First-principles data

Y2CoPt3Ge4 (P-4m2) by r2SCAN => minimum Pt–Ge interatomic distance 2.45 angstrom, minimum Co–Ge interatomic distance 2.46 angstrom, minimum Y–Ge interatomic distance 3.17 angstrom
Ca3Ag3Sb2P (P-62m) by r2SCAN => minimum Ag–P interatomic distance 2.82 angstrom, minimum Ag–Sb interatomic distance 2.89 angstrom, minimum Ca–P interatomic distance 2.89 angstrom
orthorhombic La3ZrN4 (#65) by r2SCAN => minimum Zr–N interatomic distance 2.29 angstrom, minimum La–N interatomic distance 2.56 angstrom
Rb3K2TlI6 (C2/m) by r²SCAN+rVV10 => minimum K–I interatomic distance 3.51 angstrom, minimum Tl–I interatomic distance 3.52 angstrom, minimum Rb–I interatomic distance 3.62 angstrom
orthorhombic CaYAgTe3 (#63) by r²SCAN+rVV10 => minimum Ag–Te interatomic distance 2.76 angstrom, minimum Y–Te interatomic distance 3.09 angstrom, minimum Ca–Te interatomic distance 3.22 angstrom
monoclinic Cs2LuP2S7 (#5) by r²SCAN+rVV10 => minimum P–S interatomic distance 1.99 angstrom, minimum Lu–S interatomic distance 2.71 angstrom, minimum Cs–S interatomic distance 3.36 angstrom
Sc2NiPt9 (P4/mmm) by r2SCAN => minimum Ni–Pt interatomic distance 2.74 angstrom, Pt–Pt nearest-neighbor distance 2.74 angstrom, minimum Sc–Pt interatomic distance 2.79 angstrom
tetragonal Sr2Pt3Al8 (#137) by r2SCAN => minimum Pt–Al interatomic distance 2.53 angstrom, minimum Sr–Al interatomic distance 3.14 angstrom
rhombohedral CaPdGaSn (#160) by r2SCAN => minimum Pd–Ga interatomic distance 2.56 angstrom, minimum Pd–Sn interatomic distance 2.77 angstrom, minimum Ca–Ga interatomic distance 3.12 angstrom
cubic Sc3PdN (#221) by r2SCAN => minimum Sc–N interatomic distance 2.19 angstrom, minimum Sc–Pd interatomic distance 3.09 angstrom
RaMgPb (P4/nmm) by r2SCAN => minimum Mg–Pb interatomic distance 3.08 angstrom, minimum Ra–Pb interatomic distance 3.73 angstrom
tetragonal La2Ni4GeSb3 (#115) by r2SCAN => minimum Ni–Ge interatomic distance 2.49 angstrom, minimum Ni–Sb interatomic distance 2.49 angstrom, minimum La–Ni interatomic distance 3.33 angstrom
Ba6IrPd2Au (R3) by r2SCAN => minimum Ba–Ir interatomic distance 3.06 angstrom, minimum Ba–Pd interatomic distance 3.19 angstrom, minimum Ba–Au interatomic distance 3.33 angstrom
monoclinic NaPu2Cl8 (#12) by r²SCAN+rVV10 => minimum Pu–Cl interatomic distance 2.56 angstrom, minimum Na–Cl interatomic distance 2.64 angstrom
hexagonal BaNi3Al2 (#191) by r2SCAN => minimum Ni–Al interatomic distance 2.46 angstrom, minimum Ba–Al interatomic distance 3.20 angstrom
VMn5Al4 (P4/mmm) by r2SCAN => minimum V–Mn interatomic distance 2.60 angstrom, minimum Mn–Al interatomic distance 2.63 angstrom
trigonal NaCaBiF6 (#143) by r2SCAN => minimum Na–F interatomic distance 2.31 angstrom, minimum Bi–F interatomic distance 2.36 angstrom, minimum Ca–F interatomic distance 2.37 angstrom
triclinic C16H30CrO4P2 (#2) by r²SCAN+rVV10 => minimum H–C interatomic distance 1.09 angstrom, minimum C–O interatomic distance 1.16 angstrom, minimum C–P interatomic distance 1.84 angstrom, minimum Cr–C interatomic distance 1.86 angstrom
Sc4Mg5Ag (P4/mmm) by r2SCAN => minimum Mg–Ag interatomic distance 2.90 angstrom, minimum Sc–Mg interatomic distance 3.08 angstrom
cubic Sr3Pd20Si6 (#225) by r2SCAN => minimum Pd–Si interatomic distance 2.44 angstrom, minimum Sr–Pd interatomic distance 2.93 angstrom
monoclinic Tl3Pb2CrSe6 (#12) by r²SCAN+rVV10 => minimum Cr–Se interatomic distance 2.55 angstrom, minimum Pb–Se interatomic distance 2.97 angstrom, minimum Tl–Se interatomic distance 3.01 angstrom
orthorhombic Ca5LaGa6 (#65) by r2SCAN => minimum Ca–Ga interatomic distance 3.13 angstrom, minimum La–Ga interatomic distance 3.20 angstrom
monoclinic Ni3MnTe8 (#12) by r²SCAN+rVV10 => minimum Ni–Te interatomic distance 2.57 angstrom, minimum Mn–Te interatomic distance 2.66 angstrom
tetragonal Rb2CdCrCl6 (#139) by r²SCAN+U+rVV10 => minimum Cr–Cl interatomic distance 2.40 angstrom, minimum Cd–Cl interatomic distance 2.51 angstrom, minimum Rb–Cl interatomic distance 3.57 angstrom
monoclinic ordered Tl2Se0.5S0.5 (#12) by r²SCAN+rVV10 => minimum Tl–S interatomic distance 2.91 angstrom, minimum Tl–Se interatomic distance 3.01 angstrom
orthorhombic Mg8Ga3Ge2 (#65) by r2SCAN => minimum Mg–Ge interatomic distance 2.73 angstrom, minimum Mg–Ga interatomic distance 2.81 angstrom
LaMoRuP2 (I-4m2) by r2SCAN => minimum Mo–P interatomic distance 2.36 angstrom, minimum Ru–P interatomic distance 2.36 angstrom, minimum La–P interatomic distance 3.32 angstrom
Pd3PtBi4 (Cm) by r2SCAN => minimum Pd–Pt interatomic distance 2.85 angstrom, minimum Pt–Bi interatomic distance 2.86 angstrom, minimum Pd–Bi interatomic distance 2.88 angstrom
orthorhombic Ba2Mg3Bi4 (#64) by r²SCAN+rVV10 => minimum Mg–Bi interatomic distance 2.93 angstrom, minimum Ba–Bi interatomic distance 3.56 angstrom
hexagonal YCo3B2 (#191) by r2SCAN => minimum Co–B interatomic distance 2.07 angstrom, minimum Y–B interatomic distance 2.91 angstrom
monoclinic MgTiV(PO4)3 (#9) by r²SCAN+U => minimum P–O interatomic distance 1.50 angstrom, minimum Ti–O interatomic distance 1.87 angstrom, minimum V–O interatomic distance 1.91 angstrom, minimum Mg–O interatomic distance 2.12 angstrom
tetragonal Ba2InBi2 (#127) by r²SCAN+rVV10 => Bi–Bi nearest-neighbor distance 3.04 angstrom, minimum In–Bi interatomic distance 3.45 angstrom, minimum Ba–Bi interatomic distance 3.52 angstrom